| formula | space group | method | heat of formation [eV per atom] |
|---|---|---|---|
| Rb₃AgO₂ | #72 | vdW-DF-cx | -1.1 |